{"formula": "a free-standing (101) film of 3 cation layers cut from tetragonal (P42/nmc) ZrO2", "case": "indexed on a 3.6 × 3.6 × 5.2 Å cell, with 4 H2O taken up on each face per 45 Å² cell", "xc": "r²SCAN+rVV10", "remark": "not checked against measurements", "total energy referenced to the bulk monoclinic (P21/c) crystal and isolated H₂O molecules at T = 0 K [meV per cation]": -83.3, "energy of the parent bulk crystal relative to the bulk monoclinic (P21/c) phase [meV per cation]": 60.9}
{"formula": "TiSi₂", "sg": "Fddd", "case": "Rh hopping between interstitial positions, axes a < b < c", "xc": "r²SCAN", "Bader charge of Rh in the lowest-energy configuration [e]": -2.43, "magnetic moment of Rh in the lowest-energy state [μB]": 0.0, "defect relaxation volume in the ground state [Å³]": 25.6, "minimum Rh-Si distance in the ground state [Å]": 2.19, "minimum Rh-Ti distance in the ground state [Å]": 2.61}
{"formula": "amorphous indium zinc oxide with an atomic In:Zn ratio of 1:3", "case": "Zn atom (bonded to 4 O; 3.82 Å from the defect) at interstitial H (charge +1; as a hydroxyl; nearest metals Zn at 2.4 Å, Zn at 2.4 Å, Zn at 2.4 Å, In at 2.5 Å and In at 2.7 Å)", "xc": "r²SCAN", "remark": "such values missed their lab check; a learned potential made the glass; the sign means little, as η is near 1", "C_Q (e²qQ/h) of ⁶⁷Zn [MHz]": 16.2, "quadrupole asymmetry parameter η": 0.92}
{"formula": "underdense amorphous InGaZnO₄ of density 4.75 g/cm³", "case": "H atom (neighbours Ga at 1.64 Å (which has 3 O), In at 1.97 Å (4 O); nearest O at 2.59 and 2.71 Å) at an O vacancy holding two H (charge +2; as one H on metal and a hydroxyl; the missing O was bonded to 2 In and 1 Ga; nearest metals Ga at 1.7 Å, In at 2.0 Å, In at 2.4 Å, Ga at 3.3 Å and Zn at 3.8 Å)", "xc": "r²SCAN", "remark": "such values missed their lab check, which had only other elements; a learned potential made the glass", "²H quadrupole coupling constant C_Q [MHz]": 0.082, "quadrupole asymmetry parameter η": 0.02}
{"formula": "elementary step CHOH* → CH* + OH* on NiAl(110) with mixed Al/Ni termination", "xc": "harmonic transition-state theory on optB88-vdW//rev-vdW-DF2", "remark": "the same calculation in rev-vdW-DF2 missed its lab check on barriers", "log10 k_fwd (s⁻¹) at 200 °C": 10.6, "log10 k_fwd (s⁻¹) at 300 °C": 11.1, "log10 k_fwd (s⁻¹) at 400 °C": 11.5, "log10(k_rev/s⁻¹) at 300 °C, per site at unit coverages": -0.8}
{"formula": "an isolated pair of neutral Ga and Rb atoms", "case": "lowest electronic state found, the interaction energy over the bare nuclei's repulsion", "xc": "scalar-relativistic r²SCAN", "remark": "not checked against measurements", "φ(r = 0.25 Å)": 0.176, "φ(r = 0.3 Å)": 0.136, "φ(r = 0.35 Å)": 0.106, "φ(r = 0.4 Å)": 0.0847, "φ(r = 0.45 Å)": 0.0680, "φ(r = 0.5 Å)": 0.0553}
{"formula": "sinoite (Si₂ON₂)", "case": "Ruᵢ defect, with the pure elements as reservoirs", "xc": "HSE06", "remark": "a lower state may be missing; a hybrid suits this metal reservoir poorly; not checked against measurements", "midgap formation energy [eV]": 4.90, "favoured charge state with the Fermi energy at the middle of the band gap [e]": 1, "formation energy at the VBM for charge state +2 [eV]": 0.05, "formation energy at the VBM for charge state +1 [eV]": 1.60, "formation energy at the VBM for charge state 0 [eV]": 5.11, "formation energy at the VBM for charge state -1 [eV]": 9.20}
{"formula": "the gas-phase dissociative electron attachment e⁻ + HfCp(NMe2)3 → Hf(NMe2)3 + Cp⁻", "xc": "r²SCAN-D4//ωB97X-D3(BJ)", "remark": "not checked against measurements", "0 K thermochemical threshold energy [eV]": 2.43}
{"formula": "gas-phase ion-pair formation e⁻ + SnMeCl → SnMe⁺ + Cl⁻ + e⁻", "xc": "PBE0-D3(BJ)//ωB97X-D3(BJ)", "remark": "not checked against measurements", "0 K thermochemical threshold energy [eV]": 7.24}
{"formula": "wurtzite ZnO", "sg": "P63mc", "case": "P on O's site, charge 0, spin 1/2, about C1 symmetry, nucleus: Zn with 3 O at 1.94 to 1.97 Å and 1 P at 2.27 Å, 2.27 Å from the atom with the most spin", "xc": "PBEsol on HSE06 geometries", "zinc-67 nuclear quadrupole coupling constant (NQCC) [MHz]": 11.4, "Voronoi atomic spin population ρ [electrons]": 0.052}
{"formula": "HN(CH₃)₂* dissociation to N(CH₃)₂* + H* on Si-terminated PtSi(011) (cell axes ordered b < a < c)", "xc": "harmonic transition-state theory on RPBE//rev-vdW-DF2", "log10 k_fwd (s⁻¹) at 200 °C": 5.3, "log10 k_fwd (s⁻¹) at 300 °C": 6.6, "log10 k_fwd (s⁻¹) at 400 °C": 7.6, "log10(k_rev/s⁻¹) at 300 °C, per site at unit coverages": 0.3, "log10 of the fraction of gas-phase collisions with the surface that lead to reaction at 300 °C": -3.6}
{"formula": "reaction Ti(CH₃)I₃* + H* → TiI₃* + CH₄* on Al-terminated Al₃Ti(110)", "xc": "optB88-vdW//rev-vdW-DF2", "remark": "this method puts whole depositions too far uphill", "ΔEr (each adsorbed species calculated separately) [eV]": -0.41}
{"formula": "H₂* + O* → OH* + H* on Ru(0001) (11.8 O/nm² precoverage)", "case": "1.02 nm² cell", "xc": "harmonic transition-state theory on RPBE//rev-vdW-DF2", "remark": "a stray imaginary mode, so a lower structure may lie near", "200 °C forward rate constant per site at unit coverages, log10(k/s⁻¹)": -2.4, "300 °C forward rate constant per site at unit coverages, log10(k/s⁻¹)": -0.3, "400 °C forward rate constant per site at unit coverages, log10(k/s⁻¹)": 1.1}
{"formula": "ZnTe", "sg": "F-43m", "case": "(111) coherent twin boundary, a rotation twin, under 2% compressive biaxial strain in the plane, repeated every 36 Å", "xc": "TASK on r²SCAN geometries", "remark": "not checked against measurements; a shift away from the gap comes only from the repetition", "calculated BGN [eV]": 0.000, "valence band edge shift with respect to the perfect crystal [eV]": 0.004, "E_CBM − E_CBM(perfect crystal) [eV]": 0.005}
{"formula": "SiMe4 adsorbed on amorphous HfO2 with 6.7 OH per nm²", "case": "coverage 0.84 per nm², intact", "xc": "RPBE-D3//r²SCAN+rVV10", "remark": "not checked against measurements; one small patch, and a learned potential made the glass", "adsorption energy, defined as E(adsorbate/surface) − E(surface) − E(free adsorbate) [eV]": -0.75}
{"formula": "TaBr5 adsorbed on Al-terminated Al3Ta(110)", "xc": "detailed balance with unit sticking on RPBE//rev-vdW-DF2", "remark": "the same calculation in rev-vdW-DF2 missed its lab check on binding energies", "log₁₀ of the desorption rate coefficient in s⁻¹ at 200 °C": 8.4, "log₁₀ of the desorption rate coefficient in s⁻¹ at 300 °C": 9.9, "log₁₀ of the desorption rate coefficient in s⁻¹ at 400 °C": 11.0}